When Ti2CoIr2CuGa2 (P-4m2, tetragonal) is calculated with r²SCAN, the net magnetic moment is 0.0 μB per atom.
We ran r²SCAN on Ba2CuRhO6 (C2/m, monoclinic) and found that its net magnetic moment is 0.4 μB per atom.
When La4CoZn3 (P4/mmm, tetragonal) is calculated with r²SCAN, the net magnetic moment is 0.1 μB per atom.
We ran r2SCAN+U on YNi(SO4)(OH)3 (Pnma) and found that its net magnetic moment is 0.0 μB per atom.
When Cu2RhBr6 (C2/m, monoclinic) is calculated with r2SCAN+rVV10, the net magnetic moment is 0.1 μB per atom.
We ran r2SCAN+rVV10 on TlPdH2Cl8 (P-1) and found that its net magnetic moment is 0.0 μB per atom.
When LiTl3V2Cl9 (C2/m, monoclinic) is calculated with r2SCAN+U, the net magnetic moment is 0.0 μB per atom.
We ran r²SCAN on MgFe4P12 (Im-3) and found that its net magnetic moment is 0.1 μB per atom.